Simulation summary

r2SCAN meta-GGA run on a-InGaZnO4 model prepared by cooling at 270 K/ps, O atom (bonded to 1 In, 1 Ga and 2 Zn; 2.89 Å from the defect) at an O vacancy (charge +2; the missing O was bonded to 1 In, 1 Ga and 1 Zn; nearest metals Zn at 1.9 Å, In at 2.2 Å, Zn at 2.5 Å, Ga at 3.1 Å and Zn at 3.4 Å) (remark: not checked against measurements; a learned potential made the glass; includes a lasting rearrangement of the glass; without the cell's charged background, about 0.2 eV higher per unit of positive charge; with the core hole its sign may differ) finished: initial-state O 1s binding energy relative to the average for oxygen in the defect-free film = 0.50 eV, defect-induced initial-state shift in the O 1s binding energy of the same atom = 0.31 eV